formula  case  theory  remark  ¹⁷O QCC (C_Q) [MHz]
a-InGaZnO4 cooled at a rate of 270 × 10¹² K/s  O atom (bonded to 2 In, 1 Ga and 1 Zn; 3.98 Å from the defect) at interstitial H (charge -1; as H on metal; nearest metals In at 1.8 Å, In at 1.9 Å, In at 2.6 Å, Zn at 3.2 Å and In at 3.6 Å)  HSE06 on r2SCAN geometries  such values missed their lab check; a learned potential made the glass; usually not the lowest form at this charge  -3.51